Calculated properties

Within r2SCAN+rVV10, the ligand transfer F* + HI → I* + HF, which hands I to the added Al atom (originally bonded to 5 F) on α-AlF3(01-12) carrying one AlF3 adspecies (lateral cell area of 1.92 nm²) is found to have a length of the new I-Al bond in the product of 2.44 Å.